Crystal; Space group; experiment; Method; Result
KTlZnF6; P-31c, no. 163; -; r2SCAN shifted to the HSE06 gap; "RI (long-wavelength limit) 1.46; clamped-ion dielectric permittivity ε(∞) 2.14; index of refraction at 589 nm 1.48; static electronic birefringence 0.035; birefringence at 589 nm 0.037; Abbe number V_d 56"
YAuGa4; Cmcm, no. 63; -; r2SCAN; "spectral width of the indefinite-permittivity range 0.00 eV; interband ε_2 averaged over 800–2500 nm 58"
AgPbInF6; P4_2nm, no. 102; -; r2SCAN; "Ag-site V_zz 3.70 ×10²¹ V/m²; Ag quadrupolar asymmetry parameter η_Q 0.83; Pb-site V_zz 8.97 ×10²¹ V/m²; Pb quadrupolar asymmetry parameter η_Q 0.08; In-site V_zz -3.51 ×10²¹ V/m²; In quadrupolar asymmetry parameter η_Q 0.91"
Y2Rh6P; Fm-3m, no. 225; -; r2SCAN; volume 16.2 Å^3/atom
Ca2NiPt4Si3; P-4m2; -; r2SCAN; "plasma frequency ω_p 4.21 eV; root-mean-square Fermi velocity 4.19 ×10⁵ m/s; bulk resistivity × electron mean free path 12.2 ×10⁻¹⁶ Ω m²; minimum plasma frequency 3.02 eV; maximum plasma frequency 4.70 eV; ρ_0λ along the best axis 10.0 ×10⁻¹⁶ Ω m²"
vanadium disilicide; Fddd, no. 70; VSi2 (hexagonal, P6222): formation enthalpy = -122.2 kJ/mol (298 K); r2SCAN; formation energy from the elements -0.44 eV/atom
MoP4O12; P-1; -; r2SCAN+U; "average Mo Bader charge 2.59 e; average P Bader charge 3.89 e; average O Bader charge -1.51 e"
PdSiSe; Pca2_1, no. 29; -; r2SCAN; ΔE(VB1–VB2) 0.00 eV
Ca2MnPuO6; R-3, no. 148; -; r2SCAN+U; "manganese site moment 2.89 μ_B; plutonium site moment 3.40 μ_B; oxygen site moment -0.05 μ_B"
Sc2Ru3Ir; P6_3/mmc, no. 194; -; r2SCAN; "plasma frequency ω_p 3.86 eV; root-mean-square Fermi velocity 3.40 ×10⁵ m/s; bulk resistivity × electron mean free path 12.1 ×10⁻¹⁶ Ω m²; minimum plasma frequency 3.52 eV; maximum plasma frequency 4.45 eV; ρ_0λ along the best axis 8.21 ×10⁻¹⁶ Ω m²"
silicon monoselenide; Imma, no. 74; -; r2SCAN+rVV10; "pressure coefficient of the band gap dE_g/dP -54.7 meV/GPa; computed dE_g/d ln V 1.14 eV; computed slope of the minimum direct gap vs. ln(V/V_0) 1.06 eV; inverse volume compressibility 20.8 GPa"
LaIr3Pd2; P6/mmm, no. 191; -; r2SCAN; density of states at the Fermi level with spin-orbit coupling 0.77 per eV per atom
ZrAuSn2; P4/nmm, no. 129; -; r2SCAN; "real relative permittivity (n² − k²) at 633 nm 1.2; optical dielectric constant (imaginary part, 633 nm) 33"
Zr3Co2PtAl3; P-62m, no. 189; -; r2SCAN; "reflectivity (450 nm) 56 %; reflectivity (550 nm) 60 %; reflectivity (633 nm) 59 %; reflectivity (650 nm) 60 %"
CsBaBiI6; P312, no. 149; -; r2SCAN+rVV10; "average Cs Bader charge 0.84 e; average Ba Bader charge 1.51 e; average Bi Bader charge 1.24 e; average I Bader charge -0.60 e"
Hf3Mn2Si4; C2/m, no. 12; -; r2SCAN; "density of states at the Fermi level with spin-orbit coupling 0.49 per eV per atom; E_coh (SOC) 5.39 eV/atom"